First-principles data

slab model of the orthorhombic Pca21 HfO2 (010) surface (free-standing, 6 cation layers), polar axis c, 2×1 cell, bare, doped with 2 La for Hf and 1 O vacancy per 53 Å² cell, dopants in the middle layers by r2SCAN+rVV10 (remark: not checked against measurements; includes the doped film's leaving its phase) → solution energy (taking up hexagonal La2O3 and giving off monoclinic HfO2) -0.424 eV per La